Compound & System & Method & Remark & Result \\
\hline
amorphous carbon-doped silicon oxide (SiCOH) with a methyl/Si molar ratio of two thirds (represented by Si$_{27}$C$_{18}$O$_{45}$H$_{54}$) & reaction Si-O + HF → Si-F + H-O of one molecule with one Si-O bond, attack on Si bonded to 3 O and 1 C, cleaving one 1.63 Å bond to O that bridges 2 Si at 134°, site chosen for low TS energy & transition-state theory on r2SCAN+rVV10 & not checked against measurements; the glass is a bond-switching model; the highest of 2 saddles; no tunnelling or back reaction & common logarithm of the preexponential factor A in s⁻¹ (T = 900 °C, zero-point contribution included) 12.3 \\
fluorosilicate glass (SiOF) with 7% F (modelled as Si36F8O68) & reaction Si-O + H2 → Si-H + H-O of one molecule with one Si-O bond, at one 1.62 Å bond picked as typical, with the attacked Si bonded to 4 O, and the leaving O to 2 Si at an angle of 150° to the bond & transition-state theory on r2SCAN+rVV10 & not checked against measurements; the glass is a bond-switching model; no tunnelling or back reaction & common logarithm of the preexponential factor A in s⁻¹ (T = 900 °C, zero-point contribution included) 8.6 \\
a-SiC:H with 42 at.% H (modeled as Si$_{40}$C$_{44}$H$_{60}$) & reaction Si-C + H2 → Si-H + H-C of one molecule with one Si-C bond, at one 1.94 Å bond picked for a low transition state, with the attacked Si bonded to 3 C and 1 Si, and the leaving C to 1 H and 3 Si at angles of 105°, 111° and 112° to the bond & transition-state theory on r2SCAN+rVV10 & not checked against measurements; the glass is a bond-switching model; other bonds change too; no tunnelling or back reaction & common logarithm of the preexponential factor A in s⁻¹ (T = 900 °C, zero-point contribution included) 12.5 \\
a-SiCN:H with 39 at.% H (modeled as Si$_{36}$N$_{22}$C$_{28}$H$_{54}$) & reaction Si-N + CH3OH → Si-OCH3 + H-N of one molecule with one Si-N bond, one representative 1.72 Å bond, attacked Si coordinated by 2 N and 2 C, leaving N by 3 Si at 113° and 121° to that bond & transition-state theory on r2SCAN+rVV10 & not checked against measurements; the glass is a bond-switching model; the attacked bond doesn't fully break; no tunnelling or back reaction & common logarithm of the preexponential factor A in s⁻¹ (T = 900 °C, zero-point contribution included) 10.8 \\
Si$_{40}$O$_{40}$N$_{18}$C$_{10}$H$_{14}$ model of amorphous SiOCN with 11 at.% hydrogen & reaction Si-C + HF → Si-F + H-C of one molecule with one Si-C bond, one representative site, d(Si–C) = 1.84 Å, attacked Si bound to 1 O + 3 C, leaving C to 2 H + 2 Si, ∠Si–C–X = 105°, 109°, 114° & transition-state theory on r2SCAN+rVV10 & not checked against measurements; the glass is a bond-switching model; no tunnelling or back reaction & common logarithm of the preexponential factor A in s⁻¹ (T = 25 °C, zero-point contribution included) 15.3; base-10 logarithm of the unimolecular rate constant in s⁻¹ for reaction of the pre-reactive complex at 400 °C 6.5; log10 per-bond rate (s⁻¹, equilibrated with 1 bar of gas, 400 °C) -5.7; common logarithm of the preexponential factor A in s⁻¹ (T = 400 °C, zero-point contribution included) 14.1; base-10 logarithm of the unimolecular rate constant in s⁻¹ for reaction of the pre-reactive complex at 900 °C 9.4; log10 per-bond rate (s⁻¹, equilibrated with 1 bar of gas, 900 °C) -0.8 \\
organosilicate glass (SiCOH) with one methyl group to three Si (modelled as Si30C10O55H30) & reaction Si-CH3 + H2 → Si-H + CH4 of one molecule with one Si-CH3 bond, at one 1.83 Å bond picked for a low product, with the attacked Si bonded to 3 O and 1 C, and the leaving C to 3 H and 1 Si at angles of 110°, 111° and 112° to the bond & transition-state theory on r2SCAN+rVV10 & not checked against measurements; the glass is a bond-switching model; other bonds change too; no tunnelling or back reaction & common logarithm of the preexponential factor A in s⁻¹ (T = 25 °C, zero-point contribution included) 12.0; base-10 logarithm of the unimolecular rate constant in s⁻¹ for reaction of the pre-reactive complex at 400 °C -7.3; log10 per-bond rate (s⁻¹, equilibrated with 1 bar of gas, 400 °C) -14.8; common logarithm of the preexponential factor A in s⁻¹ (T = 400 °C, zero-point contribution included) 11.7; base-10 logarithm of the unimolecular rate constant in s⁻¹ for reaction of the pre-reactive complex at 900 °C 0.6; log10 per-bond rate (s⁻¹, equilibrated with 1 bar of gas, 900 °C) -5.8 \\